| compound | method | V_th [V] | log₁₀ of the gate current density J_g [A/cm²] | sheet carrier concentration in the channel [10¹²/cm²] | effective work function of the gate electrode (Φ_m,eff) [eV] | separation work [J m-2] |
|---|---|---|---|---|---|---|
| TiC electrode on a bilayer dielectric of 2.1-nm-thick HfO2 and 0.5-nm-thick SiO2 with 3 carbon atom(s) in the oxygen plane | LDA | 0.596 | -5.79 | 1.71 | 4.79 | 9.19 |